Simulation summary

* Cr1 Cu2 Ga1 O4 [P-3m1, trigonal], collinear up-up-down state: LDA total magnetic moment per atom 0.1 μ_B/atom
* Co1 Ir2 Pd1 Si2 [P3m1, trigonal], lattice parameters set to Ir2CoNiSi2 values: r2SCAN total magnetic moment per atom 0.2 μ_B/atom
* FePd7 [Fm-3m], +2.25% biaxial strain in the (110) plane, other dimensions held: LDA total magnetic moment per atom 0.6 μ_B/atom
* corundum-type vanadium(III) oxide, -1% (11-20) biaxial strain: PBEsol+SOC total magnetic moment per atom 0.5 μ_B/atom
* MnRh2S4 [Fd-3m]: AM05+SOC total magnetic moment per atom 0.0 μ_B/atom
* B1 Fe5 Pb2 [I4/mcm, tetragonal]: LDA total magnetic moment per atom 1.4 μ_B/atom
* Br6 Cr1 Cs2 [Fm-3m, cubic], under uniaxial strain of +2% in the [110] direction: r2SCAN total magnetic moment per atom 0.3 μ_B/atom
* B4 Fe1 Ni7 [Cmm2, orthorhombic], under +3% shear between [001] and [010]: HSE12 total magnetic moment per atom 0.4 μ_B/atom